Crystal & System & Theory & Remark & Energy of the molecular precursor state relative to the gas-phase molecule plus the empty glass [eV] \\
\hline
amorphous C₉₆H₅₄ (a-C:H, [H] = 36 at.%) & reaction C=C + H2O → C(OH)-CH of one molecule with one C=C bond, at one 1.34 Å bond picked as typical, with the attacked C bonded to 1 H and 2 C, and the double bond's other C to 1 H and 2 C at angles of 119° and 121° to the bond & r2SCAN+rVV10 & not checked against measurements; the glass is a bond-switching model & 0.05 \\
hydrogenated amorphous silicon carbide (SiC:H) with 42% H (modelled as Si40C44H60) & reaction Si-CH3 + HCl → Si-Cl + CH4 of one molecule with one Si-CH3 bond, at one 1.89 Å bond picked as typical, with the attacked Si bonded to 3 C and 1 Si, and the leaving C to 3 H and 1 Si at angles of 107°, 107° and 119° to the bond & r2SCAN+rVV10 & not checked against measurements; the glass is a bond-switching model & -0.53 \\
amorphous SiOCN network in which 11% of the atoms are hydrogen (simulation cell Si₄₀O₄₀N₁₈C₁₀H₁₄) & reaction Si-O + H2 → Si-H + H-O of one molecule with one Si-O bond, at one 1.67 Å bond picked for a low transition state, with the attacked Si bonded to 3 O and 1 C, and the leaving O to 2 Si at an angle of 158° to the bond & rev-vdW-DF2 on r2SCAN+rVV10 geometries & not checked against measurements; the glass is a bond-switching model & -0.13 \\
InGaZnO₄ with an amorphous structure & reaction In-O + H2O → In-OH + H-O of one molecule with one In-O bond, at one 2.09 Å bond picked as typical, with the attacked In bonded to 5 O, and the leaving O to 1 Ga, 1 Zn and 1 In at angles of 102° and 137° to the bond & PBE0-D3(BJ) on r2SCAN+rVV10 geometries & not checked against measurements; a learned potential made the glass; other bonds change too; the search is unsure in glasses with a metal & -0.24 \\